Simulation summary

| crystal | symmetry | case | functional | remark | result |
|---|---|---|---|---|---|
| HfZrO4 | Pc | vacancy of Zr, net spin 1 μB at charge -3 and 0 μB at charge -4, in a metastable form at charge -4 | HISS | one charge is never the lowest (negative U); such values missed their lab check | structural relaxation energy of the q = -3 state from the atomic positions of the q = -4 state 1.71 eV; Huang–Rhys factor S for relaxation in charge state -3 from the geometry of charge state -4 47; accepting-mode phonon energy ħΩ for charge state -3, along the -3/-4 configuration coordinate 33 meV; structural relaxation energy of the q = -4 state from the atomic positions of the q = -3 state 1.79 eV; Huang–Rhys factor S for relaxation in charge state -4 from the geometry of charge state -3 46; accepting-mode phonon energy ħΩ for charge state -4, along the -3/-4 configuration coordinate 35 meV |
| gaseous NF2Cl | - | name: chlorodifluoroamine | B2GP-PLYP-D3(BJ)//ωB97X-D3(BJ) | not checked against measurements | ionization energy (adiabatic) 11.19 eV; adiabatic electron affinity for forming the anion as weakly bound fragments 2.36 eV; VDE (fragmented anion, loosely held together) 3.64 eV |
| Re-Ga compound ReGa<sub>3</sub> | P4<sub>2</sub>/mnm, no. 136 | r2SCAN structure | r2SCAN + Boltzmann transport with a constant relaxation time | this method missed its lab check on Hall coefficients for a constant mean free path | ordinary R<sub>H</sub> (B ∥ a, B → 0, 295 K) 4.29 ×10⁻¹⁰ m³/C; initial slope dρ_H/dB of the ordinary Hall resistivity at 295 K for B ∥ c (negative if electron-like) -24.2 ×10⁻¹⁰ m³/C; 295 K ordinary Hall coeff. (low field, avg. over directions, − for electrons, + for holes) -5.22 ×10⁻¹⁰ m³/C |
| indium arsenide InAs | F-43m, no. 216 | titanium replacing indium at the intrinsic stacking fault on the (111) plane, charge +1 | r2SCAN (VASP) | not checked against measurements; uncertain by about 0.005 eV from the potential step across the fault | dopant segregation energy at the site closest to the fault plane, taken from the side of the polar fault with the lower dopant energy, negative values meaning segregation is favored -0.051 eV |
| copper interstitial in amorphous LaAlO<sub>3</sub> | - | charge -1, Fermi level at mid-gap, mean over cells' lowest sites | r2SCAN | not checked against measurements; a learned potential made the glass | solution energy referenced to bulk Cu 3.30 eV; solution energy (atomic Cu reference) -0.60 eV |
| Ga dangling bond (backed by two As and one O) with Si in place of the Ga near the interface of Al2O3 on cation-terminated In0.5Ga0.5As(001) | - | 0.4 Å into the In0.5Ga0.5As from interface 1, the upper cation-terminated (001) face of In0.5Ga0.5As against Al2O3 | HSE06 | one site in one model | spin-only total magnetic moment of the supercell, charge state -2 0.00 Bohr magnetons; d(Si–O), shortest bond of the Si atom, q = -2 1.709 angstrom; intrinsic atomic orbital charge, Si atom, q = -2 0.53 e |
| baddeleyite-type HfO<sub>2</sub> | - | Ru interstitial defect (Ru<sub>i</sub>), charge 0 | r2SCAN | such values missed their lab check, which had only other elements; the frozen core may make Hf's shifts 10 to 20% too large | initial-state Hf 4f core-level binding energy shift relative to the pristine crystal for an atom 4.8 Å from the defect center -0.18 eV |
| Ru on Ta's site in amorphous Ru50Ta50 | - | mean over sites | PBEsol on r2SCAN geometries | the same calculation in r2SCAN missed its lab check; a learned potential made the glass; only 1 site gave a value; sites were chosen for an easy hop of the host's atom | difference in vacancy-mediated diffusion activation energy from Ta self-diffusion, taken as barrier difference less vacancy binding energy 0.37 eV |
| the reaction CH3CH2C* → CH3CHC* + H* on Mo/N-terminated β-Mo2N(001) | - | - | r2SCAN+rVV10//rev-vdW-DF2 | not checked against measurements | reaction energy E<sub>rxn</sub>, non-interacting separate adsorbates -0.14 eV |
| S in place of Ru at the RuAl(110) / TiN(111) (N-terminated) coincidence interface | - | one solute atom per 1.64 nm², matched at 13:21 surface cells, rotated by 11.3°, TiN strained by 1.7% and -1.2% | RPBE | the same calculation in r2SCAN missed its lab check; an idealized interface, with no sites tried inside the TiN | free-surface minus interface segregation energy per solute atom (Rice-Wang, negative = embrittling), with the solute on the RuAl fracture surface -1.25 eV |
| a Si dangling bond (backed by three C) near the interface of Al2O3 on 4H-SiC(0001) | - | 0.9 Å into the 4H-SiC from interface 1, the Si face, (0001), of 4H-SiC against Al2O3, total charge 0, reaction: Si• + H2 → Si-H + H | r2SCAN+rVV10 | one path at one site in one model; a doubtful saddle; no saddle lies above both ends; the H2 is bound to the site; the same calculation in HSE06 missed its lab check | transition-state energy, E<sub>TS</sub>, with the bare neutral dangling bond and H<sub>2</sub> in the gas phase as the energy zero 0.98 eV |
| reaction Al(C<sub>2</sub>H<sub>5</sub>)<sub>2</sub>Br* → Al(C<sub>2</sub>H<sub>5</sub>)Br* + C<sub>2</sub>H<sub>5</sub>* on Al-terminated γ-TiAl(110) | - | - | harmonic transition-state theory on RPBE//rev-vdW-DF2 | no saddle, as the path falls straight to the products | log10 k<sub>fwd</sub> (s⁻¹) at 200 °C 12.6; log10 k<sub>fwd</sub> (s⁻¹) at 300 °C 12.6; log10 k<sub>fwd</sub> (s⁻¹) at 400 °C 12.6; log10(k<sub>rev</sub>/s⁻¹) at 300 °C, per site at unit coverages 9.5; log10 γ at 300 °C, γ = reaction probability per gas-surface collision -2.0 |
| amorphous In-Ga-Zn oxide (In:Ga:Zn = 1:3:6) | - | O atom (bonded to 1 Ga and 3 Zn; 3.55 Å from the defect) at interstitial H (charge -1; as a hydroxyl; nearest metals Zn at 2.4 Å, Ga at 2.4 Å, Zn at 2.6 Å, Ga at 2.9 Å and Zn at 3.2 Å) | r2SCAN | such values missed their lab check; a learned potential made the glass; it may ionize in a larger cell; metals trap two of the electrons, and in HSE06 such forms are almost never as stable as charge +1 | oxygen-17 quadrupolar coupling C_Q -3.20 MHz; asymmetry parameter of the nuclear quadrupole interaction 0.72 |
| rs-Zn<sub>0.67</sub>Mg<sub>0.33</sub>O with 12.5% Ga and 6.25% charge-compensating vacancies on the cation sites | - | stress-free, one quasi-random Zn23Mg16Ga6O48 cell | r2SCAN | the same calculation in r2SCAN+rVV10 missed its lab check | energy relative to the wurtzite-type (B4) structure -6.8 meV per formula unit |
| bare (100)-oriented MgO substrate | - | etch step *OH + *OH → *O + H2O(g) (H2O forming from OH and a neighbouring OH; once the site has reacted with 2 HF), 1.41 nm² cell | rev-vdW-DF2//r2SCAN+rVV10 | not checked against measurements; the initial surface may have a lower form | reaction energy ΔE with the products at infinite separation 1.17 eV; reaction energy (to the adsorbed products, before desorption) -0.25 eV |
| low-density a-InGaZnO<sub>4</sub> (ρ = 5.53 g/cm³) | - | Ga atom (bonded to 4 O; 3.42 Å from the defect) at interstitial H (charge +1; as a hydroxyl; nearest metals Zn at 2.3 Å, Zn at 2.4 Å, In at 2.5 Å, Ga at 2.7 Å and Ga at 3.4 Å) | LAK on r2SCAN geometries | such values missed their lab check; a learned potential made the glass | quadrupole interaction constant C_Q of the ⁷¹Ga nucleus -8.4 MHz |
| one CO molecule on free-standing graphene with a six-atom hole (one ring) whose 6 rim atoms are replaced by O | - | - | r2SCAN+rVV10 | - | ZPE correction to the energy of the transition state for passing through, relative to the free gas 0.039 eV |
| gas-phase DEA reaction SnBr<sub>4</sub> + e⁻ → SnBr<sub>3</sub> + Br⁻ | - | - | ωB97M-V//ωB97X-D3(BJ) | not checked against measurements | minimum energy thermochemically required for the reaction at 0 K -0.35 eV |
| non-crystalline In–Ga–Zn oxide with [In]:[Ga]:[Zn] = 1:3:2 | - | O atom (bonded to 1 Ga and 2 Zn at 1.81 to 1.92 Å), defect-free, quenched sample 7 | LAK on r2SCAN geometries | such values missed their lab check; a learned potential made the glass | oxygen-17 quadrupolar coupling C_Q 5.42 MHz |
| amorphous Al<sub>2</sub>O<sub>3</sub>/amorphous InGaZnO<sub>4</sub> heterostructure | - | mean line of the regular O atoms inside the amorphous InGaZnO4 in a stack | PBEsol on HSE06 geometries | one small model of the interface | spread (standard deviation) of initial-state 1s core-level shifts among oxygen atoms 0.34 eV |
| clean Ge(111)-2×2 with adatoms | - | reaction SiHCl3(g) → SiHCl2* + Cl* (dissociative adsorption; SiHCl2 goes to the Ge adatom and Cl to the Ge rest atom) at an adatom and the nearest rest atom (bare Ge and bare Ge), 1.66 nm² cell | rev-vdW-DF2//r2SCAN+rVV10 | not checked against measurements | adsorption energy before reaction (negative if bound) -0.41 eV; E(product) − E(separated reactants) -0.57 eV |
| gaseous NbF4(OEt) | - | - | PBE0-D3(BJ) | - | d<sub>min</sub>(Nb-F), central atom to ligand 1.857 angstrom; longest Nb–F distance from central atom to ligand 1.878 angstrom; r(Nb-O) between the central atom and the ligand 1.808 angstrom; intrinsic atomic orbital (IAO) charge of the central Nb atom 2.10 e; net atomic charge of the central niobium atom by Bader partitioning 3.06 e |
| aqueous Si(OCH3)2(CH2OC(O)(CH2CH2CH3))-OCH3 | - | before any attack on the bond shown by the dash | ωB97M-V/SMD//B3LYP-D4 | - | Wiberg index of the scissile Si–O bond to the leaving group 0.76; IAO atomic charge at the Si centre 1.82 e; intrinsic atomic orbital (IAO) charge of the departing oxygen -0.76 e; ε<sub>HOMO</sub> -10.258 eV; lowest virtual orbital energy ε<sub>L</sub> (possibly a diffuse state) 0.985 eV |
| isolated W adatom on a pseudomorphic Ag monolayer on Mo(110) | - | - | r2SCAN+rVV10 | not checked against measurements; the clean slab's structure differs between functionals; the added element's arrangement is assumed | minimum activation energy for surface diffusion by hopping 0.290 eV; adatom–substrate atom exchange barrier 0.759 eV |
| zinc-blende SiGe | - | C interstitial defect (C<sub>i</sub>), an ordered alloy, net spin 0 μB at charge 0 and 1 μB at charge -1 | HSE06 | such values missed their lab check | structural relaxation energy of the q = 0 state from the atomic positions of the q = -1 state 0.16 eV; Huang–Rhys factor S for relaxation in charge state 0 from the geometry of charge state -1 10; accepting-mode phonon energy ħΩ for charge state 0, along the 0/-1 configuration coordinate 15 meV; structural relaxation energy of the q = -1 state from the atomic positions of the q = 0 state 0.06 eV; Huang–Rhys factor S for relaxation in charge state -1 from the geometry of charge state 0 5.2; accepting-mode phonon energy ħΩ for charge state -1, along the 0/-1 configuration coordinate 12 meV |
| oxygen vacancy near the SiO<sub>2</sub>/Si(111) interface | - | 3.8 Å into the amorphous SiO2 from interface 2, at a site bonded to 2 Si, Fermi level at the VBM of Si, against O2 molecules | HSE06 | one site in one model; not checked against measurements | defect formation energy in charge state +2 7.26 eV; defect formation energy in charge state +1 7.56 eV; defect formation energy in charge state 0 6.01 eV |
| two-atom system of uncharged He and La in free space | - | lowest electronic state found, relative to the separate atoms | scalar-relativistic ωB97M-V | not checked against measurements | potential energy of interaction with the atoms 0.1 Å apart 7565.0 eV; potential energy of interaction with the atoms 0.125 Å apart 5244.5 eV; potential energy of interaction with the atoms 0.15 Å apart 3844.6 eV; potential energy of interaction with the atoms 0.2 Å apart 2281.3 eV; potential energy of interaction with the atoms 0.25 Å apart 1447.0 eV; potential energy of interaction with the atoms 0.3 Å apart 962.3 eV |
| otherwise H-covered Si(001)-2×1 with rebonded SB steps | - | reaction SiHCl3(g) → SiCl3* + H* (dissociative adsorption) at the two atoms of the upper terrace's last dimer (bare Si and bare Si), 4.73 nm² cell | transition-state theory on r2SCAN+rVV10 | this method missed its lab check on barriers | log10 of the rate coefficient in s⁻¹ for crossing the barrier out of the adsorbed state at 800 °C 10.0; log10 of the rate coefficient in s⁻¹ for crossing the barrier out of the adsorbed state at 1000 °C 10.2 |
| interstitial H at the Σ11 (113)[1-10] symmetric tilt grain boundary in L12 Al3Sc | - | 0.9 solute atoms per nm² | r2SCAN | not checked against measurements | segregation energy from the same sort of site in bulk Al<sub>3</sub>Sc (negative if bound) at the most stable site -0.81 eV |
| the intermediate in the aqueous cleavage of the Si-O bond of Si(CH3)(OH)2-OSiH3 (a cluster model of a low-k organosilicate) by F⁻ | - | 3 further explicit waters, etchant at 1 mol/L, associative path; at this point: adduct | B3LYP-D4/C-PCM | - | silicon–oxygen separation along the bond to the leaving group 1.766 angstrom; length of the new Si-F bond 1.796 angstrom; ∠(new bond, bond to LG) 173 ° |
| the gas-phase ligand exchange Ru(Me-amd)2(CO)2 + SiH2Cl2 → Ru(Me-amd)Cl(CO)2 + SiH2ClN(C(CH3)(NCH3))(CH3) | - | Me-amd: N,N'-dimethylacetamidinate | ωB97X-D3(BJ) (ωB97X-V for some structures) | - | reaction entropy ΔS<sub>r</sub> (298 K, 1 bar) 17.8 J/(mol K); reaction zero-point energy change ΔE<sub>ZPE</sub> 1.0 kJ/mol |
| polar Pca2₁ phase of HfO<sub>2</sub> with 6.25 cat.% Ca and compensating vacancies on 3.12% of O sites | - | (111) film at +2% biaxial strain, one quasi-random Hf30Ca2O62 cell, single domain, axis 1 the long one and 3 along the polarization as counted from fluorite | r2SCAN+rVV10 | not checked against measurements | e33 piezoelectric coefficient -1.05 C m⁻²; e31 piezoelectric coefficient -1.66 C m⁻²; e32 piezoelectric coefficient -1.65 C m⁻²; e15 piezoelectric coefficient -0.19 C m⁻²; e24 piezoelectric coefficient 0.64 C m⁻² |